Simulation summary

1. tetragonal CaRuO₄ (space group I4₁/amd), Ir_Ru defect, 1 in 8: r²SCAN (remark: doubtful: two programs disagree under PBEsol) ΔE_sub 2.06 eV
2. rhombohedral CaScS₂ (space group R3̄m): rev-vdW-DF2 DOS within ~0.4 eV of EF 0.428 states/eV per atom
3. monoclinic PbAl₂TiO₆ (space group C2/c): PBEsol volume per atom 13.4 A^3/atom
4. rhombohedral MnC₂O₆ (space group R3̄): rVV10 highest spin magnetic moment among all atomic sites 2.565 μB
5. trigonal ScAgSe₂ (space group P3̄m1), (101̄0) surface, 13.4 Å film: HSE06 surface energy σ 0.52 J m-2
6. Ti4WMn5 (space group P4/mmm): PBEsol cell length a 2.945 Å, unit-cell parameter c 14.76 Å, D_calc 8.434 g/cc, mean NN distance 2.541 Å, min. internuclear distance 2.534 Å
7. cubic Ir₂Si (space group Fm3̄m), (110) surface, 11.9 Å film: HSEsol (remark: doubtful) DOS within ~0.2 eV of EF 0.455 states/eV per atom
8. orthorhombic NiAuSn₂ (space group Pmmn), (100) surface, 7.7 Å film: SevenNet-l3i5 (machine-learned potential) surface energy σ 0.55 J m-2
9. γ-GaSe (space group R3m), Mo_Se defect (site 2 of 2), 1 in 14: HLE16 cell spin magnetic moment 4.001 μB, highest spin magnetic moment among all atomic sites 3.434 μB
10. NaPoSe2 (space group I41/amd), neutral Se-on-Na antisite, 32-atom cell: r²SCAN average outward breathing displacement of the defect's nearest neighbours -0.129 Å, maximum displacement of a host atom from its unrelaxed position 0.277 Å
11. HfPtGe (space group P-62m), (10-10) surface, 5.8 Å film: HISS (remark: doubtful: it includes the strain energy of another functional's geometry) surface energy σ 2.42 J m-2
12. tetragonal MnAg₈ (space group I4/mmm): PBEsol+DMFT largest screened d-shell local moment in the paramagnetic phase 3.827 μB, largest instantaneous d-shell moment m_inst 3.892 μB